First-principles data

| Formula | System | Method | Remark | F 1s BE (vs. E_vac of the adsorbate-free surface, one-point calibration to experiment) [eV] |
|---|---|---|---|---|
| (101) surface of α-cristobalite SiO2 bearing 2.4 trimethylsiloxy and 2.4 OH groups per square nanometer | F atom (in a molecule with no bond to the surface; bonded to C; one of 3 alike) of intact adsorbed CF3COOH, coverage 0.61 per nm² | PBEsol ΔSCF on r2SCAN+rVV10 geometries | its lab check passed, but had no case like this; one of several forms of this termination; at best metastable, as a reacted form is lower | 693.38 |